| Formula | Case | Functional | Remark | Result |
|---|---|---|---|---|
| amorphous Si3N4 film surface with NH2 and NH site densities of 4.3 and 4.3 nm⁻², respectively | reaction N-H* + MoCp2H2 → N-MoH(C5H5)2* + H2 (MoCp2H2 = bis(cyclopentadienyl)dihydridomolybdenum) at a full inhibitor layer of acetic acid (bound by AcOH + NH2* → C2H3O2* + NH3; 4.3 per nm²), less one molecule per cell,, surface cell area 1.16 nm² | optB88-vdW//r2SCAN+rVV10 | not checked against measurements; a structure isn't fully relaxed; from a constrained structure, not a true saddle; its edge-sharing tetrahedra may be unusually reactive; one patch of a glass that a learned potential made; the slab has a lower form | apparent barrier (transition state vs. separated reactants) 2.26 eV; reaction barrier from the adsorbed state 3.30 eV; transition-state destabilization by the inhibitor (positive if raised), inhibited minus uninhibited surface at their respective best sites 0.68 eV |
| molybdenum (110) surface with an ordered (2×1) oxygen adlayer in three-fold hollows at half-monolayer coverage | reaction [C4H9S]* + HfCl4 → Cl* + [C4H9S]HfCl3 at a full inhibitor layer of butanethiol (bound by BuSH → C4H9S* + ½ H2; 5.0 per nm²), surface cell area 1.82 nm² | rev-vdW-DF2//r2SCAN+rVV10 | not checked against measurements | reaction energy to the fully separated products, referenced to the separated reactants 1.02 eV |
| clean copper (111) surface | bis(cyclopentadienyl)dimethylhafnium adsorbed on a full inhibitor layer of pyridine (bound by pyridine → C5H4N* + ½ H2; 4.7 per nm²), less one molecule per cell,, lateral cell area 1.48 nm², under 10 Pa of gas | transition-state theory on r2SCAN+rVV10 | not checked against measurements; with estimated vibrations | log10(θ) at adsorption-desorption equilibrium for the intact molecule, 250 °C, reactions ignored -7.8 |
| TiN (100), bare | tris(methylcyclopentadienyl)yttrium adsorbed on a full inhibitor layer of butanethiol (bound by BuSH → C4H9S* + ½ H2; 5.6 per nm²), less one molecule per cell,, lateral cell area 1.78 nm², under 10 Pa of gas | transition-state theory on r2SCAN+rVV10 | not checked against measurements; its electronic state is in doubt; the reference layer relaxed to a lower form; with estimated vibrations | log10(θ) at adsorption-desorption equilibrium for the intact molecule, 250 °C, reactions ignored -8.8 |
| clean ruthenium (0001) surface | H2O adsorbed on a full inhibitor layer of methanethiol (bound by MeSH → CH3S* + ½ H2; 6.3 per nm²), lateral cell area 1.57 nm², under 10 Pa of gas | transition-state theory on r2SCAN+rVV10 | this method missed its lab check on layers' densities and losses | log10(θ) at adsorption-desorption equilibrium for the intact molecule, 250 °C, reactions ignored -5.4 |
| clean tungsten (110) surface | tetrakis(dimethylamido)hafnium adsorbed on a full inhibitor layer of 1-hexene (bound by BuCHCH2 → C6H11* + ½ H2; 3.4 per nm²), less one molecule per cell,, lateral cell area 1.48 nm², under 10 Pa of gas | transition-state theory on rev-vdW-DF2//r2SCAN+rVV10 | not checked against measurements; with estimated vibrations | log10(θ) at adsorption-desorption equilibrium for the intact molecule, 250 °C, reactions ignored -8.5 |
| Cu2O(100) with 5.6 bridging OH per nm² (a model of copper's native oxide), carrying the product of O-H* + MoO2(acac)2 → O-MoO2(acac)* + Hacac | reaction MoO2(acac)* + H2 → MoHO2* + Hacac, surface cell area 1.43 nm² | r2SCAN+rVV10 | the precursor's own reaction is doubtful | d_TS(H–O) of the bond formed in the reaction 1.30 angstrom; d_TS(Mo–H) of the bond formed in the reaction 1.91 angstrom; transition-state distance of the cleaved H-H bond 0.94 angstrom; shorter of the two scissile molybdenum–oxygen bond distances at the transition state 2.05 angstrom; longer of the two scissile Mo–O bond lengths in the TS geometry 2.97 angstrom; lower bound on the imaginary frequency along the reaction coordinate at the transition state 860 cm-1 |
| Ru(chd)(CO)3-dosed a-Al2O3, 7.2 OH/nm², i.e. Ru(chd)(CO)3 → Ru(chd)(CO)2* + CO | H2 adsorbed, lateral cell area 1.11 nm², under 10 Pa of gas | transition-state theory on r2SCAN+rVV10 | not checked against measurements; one patch of a glass that a learned potential made; the slab has a lower form | log10(θ) at adsorption-desorption equilibrium for the intact molecule, 250 °C, reactions ignored -7.8 |
| amorphous SiO2 with 4.1 OH per nm² | reaction O-H* + HfCp(NMe2)3 → O-Hf(C5H5)(NMe2)2* + HNMe2 (HfCp(NMe2)3 = (cyclopentadienyl)tris(dimethylamido)hafnium) at a full inhibitor layer of (dimethylamino)dimethyl(octyl)silane (bound by SiMe2(nOct)(NMe2) + H* → SiC10H23* + C2H7N; 2.8 per nm²), less one molecule per cell,, 1.45 nm² cell, gas at 10 Pa | transition-state theory on HSE06-D3(BJ)//r2SCAN+rVV10 | not checked against measurements; an unconfirmed saddle; one patch of a glass that a learned potential made; the reference layer relaxed to a lower form; the separated products may be too high; the slab has a lower form; with estimated vibrations | common logarithm of the net per-site reaction rate in s⁻¹ at 150 °C, competition from other reactions ignored -9.8; common logarithm of the net per-site reaction rate in s⁻¹ at 250 °C, competition from other reactions ignored -9.1; common logarithm of the net per-site reaction rate in s⁻¹ at 350 °C, competition from other reactions ignored -8.6 |
| hydroxylated wurtzite ZnO(0001), with 5.6 bridging OH per nm² | bis(ethylcyclopentadienyl)ruthenium adsorbed on a full inhibitor layer of aniline (bound by aniline + OH* → C6H6N* + H2O; 4.9 per nm²), less one molecule per cell,, 1.44 nm² cell | transition-state theory on HSE06-D3(BJ)//r2SCAN+rVV10 | not checked against measurements; the polar slab has an unscreened field; with estimated vibrations | Arrhenius parameter E_a of molecular desorption at 250 °C 0.65 eV; log10 of the rate constant for non-dissociative desorption in s⁻¹ at 150 °C 10.5; log10 of the rate constant for non-dissociative desorption in s⁻¹ at 250 °C 12.0; log10 of the rate constant for non-dissociative desorption in s⁻¹ at 350 °C 13.0 |
| hydroxylated monoclinic ZrO2(-111), with 4.5 bridging OH per nm², carrying the product of O-H* + MoOF4 → O-MoOF3* + HF | reaction MoOF3* + H2 → MoHOF2* + HF, 1.33 nm² cell | HSE06-D3(BJ)//r2SCAN+rVV10 | not checked against measurements; the saddle may be that of another motion | apparent barrier (transition state vs. separated reactants) 0.98 eV |
| bare Pt(111) | reaction C2H3O2* + H2O → AcOH + OH* at a full inhibitor layer of acetic acid (bound by AcOH → C2H3O2* + ½ H2; 7.2 per nm²), 1.67 nm² cell | RPBE//r2SCAN+rVV10 | r2SCAN+rVV10 missed its lab check on layers' densities and losses; a higher saddle may lie on the way; includes a rearrangement of the surface | reaction barrier from the adsorbed state 0.49 eV |